r2SCAN+rVV10 predicts that trigonal Hf2TaS4Se2 (P-3m1, no. 164) (remark: doubtful: it includes the strain energy of another functional's geometry) has an energy of formation of -1.6 eV/atom.

DFT (r2SCAN) gives the (010) face of orthorhombic TlMnCl3 (thallium manganese trichloride) (Pnma, no. 62) (5.6 Å film) an ionization energy of 6.5 eV.

DFT (r2SCAN) gives tetragonal Pd4Ni (I4/mmm, no. 139) a spin polarisation near the Fermi level of -59.22 % and a largest spin moment on one atom of 1.065 μB.

DFT (r2SCAN) predicts that the (001) face of orthorhombic TaAlB (Cmcm, no. 63) (4.6 Å film) has a work function of 4.1 eV.